Simulation summary

Crystal  Symmetry  Method  Result
Ta3VB8  P6/mmm, hexagonal  DFT-r2SCAN  imaginary part of the dielectric constant due to interband transitions at 3 eV 7.7; imaginary part of the dielectric constant due to interband transitions at 5 eV 9.0
Mg3Ag4Zn  I4/mmm, tetragonal  DFT-r2SCAN  imaginary part of the dielectric constant due to interband transitions at 0.5 eV 52; imaginary part of the dielectric constant due to interband transitions at 0.75 eV 21; imaginary part of the dielectric constant due to interband transitions at 1 eV 7.4; imaginary part of the dielectric constant due to interband transitions at 1.25 eV 3.8; imaginary part of the dielectric constant due to interband transitions at 1.5 eV 3.7; imaginary part of the dielectric constant due to interband transitions at 2 eV 11
Cu3SiSeS3  Cm, monoclinic  DFT-r2SCAN  imaginary part of the dielectric constant due to interband transitions at 0.5 eV 16; imaginary part of the dielectric constant due to interband transitions at 0.75 eV 7.3; imaginary part of the dielectric constant due to interband transitions at 1 eV 3.5; imaginary part of the dielectric constant due to interband transitions at 1.25 eV 1.4; imaginary part of the dielectric constant due to interband transitions at 1.5 eV 1.1; imaginary part of the dielectric constant due to interband transitions at 2 eV 0.41
TbCoSi  P4/nmm, tetragonal  DFT-r2SCAN  imaginary part of the dielectric constant due to interband transitions at 3 eV 9.2; imaginary part of the dielectric constant due to interband transitions at 5 eV 8.9
Zr2Ir5Ga  Pbam, orthorhombic  DFT-r2SCAN  imaginary part of the dielectric constant due to interband transitions at 0.5 eV 52; imaginary part of the dielectric constant due to interband transitions at 0.75 eV 42; imaginary part of the dielectric constant due to interband transitions at 1 eV 34; imaginary part of the dielectric constant due to interband transitions at 1.25 eV 28; imaginary part of the dielectric constant due to interband transitions at 1.5 eV 26; imaginary part of the dielectric constant due to interband transitions at 2 eV 22
AcRhSiN  P4/nmm  DFT-r2SCAN  imaginary part of the dielectric constant due to interband transitions at 0.5 eV 8.4; imaginary part of the dielectric constant due to interband transitions at 0.75 eV 13; imaginary part of the dielectric constant due to interband transitions at 1 eV 12; imaginary part of the dielectric constant due to interband transitions at 1.25 eV 7.2; imaginary part of the dielectric constant due to interband transitions at 1.5 eV 6.8; imaginary part of the dielectric constant due to interband transitions at 2 eV 4.0
La6IrP2S3  C2/m, monoclinic  r2SCAN+rVV10  imaginary part of the dielectric constant due to interband transitions at 3 eV 9.0; imaginary part of the dielectric constant due to interband transitions at 5 eV 7.5
Pt2CuZn8  Immm, orthorhombic  DFT-r2SCAN  imaginary part of the dielectric constant due to interband transitions at 0.5 eV 100; imaginary part of the dielectric constant due to interband transitions at 0.75 eV 49; imaginary part of the dielectric constant due to interband transitions at 1 eV 39; imaginary part of the dielectric constant due to interband transitions at 1.25 eV 30; imaginary part of the dielectric constant due to interband transitions at 1.5 eV 24; imaginary part of the dielectric constant due to interband transitions at 2 eV 15
LaAu2Al3  P6/mmm  DFT-r2SCAN  imaginary part of the dielectric constant due to interband transitions at 0.5 eV 46; imaginary part of the dielectric constant due to interband transitions at 0.75 eV 44; imaginary part of the dielectric constant due to interband transitions at 1 eV 30; imaginary part of the dielectric constant due to interband transitions at 1.25 eV 24; imaginary part of the dielectric constant due to interband transitions at 1.5 eV 24; imaginary part of the dielectric constant due to interband transitions at 2 eV 20
CoNi6Cu2  P-6m2, hexagonal  DFT-r2SCAN  imaginary part of the dielectric constant due to interband transitions at 3 eV 11; imaginary part of the dielectric constant due to interband transitions at 5 eV 4.9
Ba2IrGaN  P4/mmm, tetragonal  r2SCAN+rVV10  imaginary part of the dielectric constant due to interband transitions at 3 eV 6.7; imaginary part of the dielectric constant due to interband transitions at 5 eV 4.1
Zr2SnN  P63/mmc  DFT-r2SCAN  imaginary part of the dielectric constant due to interband transitions at 3 eV 13; imaginary part of the dielectric constant due to interband transitions at 5 eV 7.8
Y3RuIn5  P-62m, hexagonal  DFT-r2SCAN  imaginary part of the dielectric constant due to interband transitions at 0.5 eV 48; imaginary part of the dielectric constant due to interband transitions at 0.75 eV 31; imaginary part of the dielectric constant due to interband transitions at 1 eV 30; imaginary part of the dielectric constant due to interband transitions at 1.25 eV 17; imaginary part of the dielectric constant due to interband transitions at 1.5 eV 14; imaginary part of the dielectric constant due to interband transitions at 2 eV 19
Sc2PdGa  Fm-3m, cubic  DFT-r2SCAN  imaginary part of the dielectric constant due to interband transitions at 3 eV 8.7; imaginary part of the dielectric constant due to interband transitions at 5 eV 13
La4Bi2PS  Imma  r2SCAN+rVV10  imaginary part of the dielectric constant due to interband transitions at 0.5 eV 8.4; imaginary part of the dielectric constant due to interband transitions at 0.75 eV 2.8; imaginary part of the dielectric constant due to interband transitions at 1 eV 4.2; imaginary part of the dielectric constant due to interband transitions at 1.25 eV 7.6; imaginary part of the dielectric constant due to interband transitions at 1.5 eV 8.3; imaginary part of the dielectric constant due to interband transitions at 2 eV 6.6
PtCu3Zn  C2/m  DFT-r2SCAN  imaginary part of the dielectric constant due to interband transitions at 3 eV 8.6; imaginary part of the dielectric constant due to interband transitions at 5 eV 6.3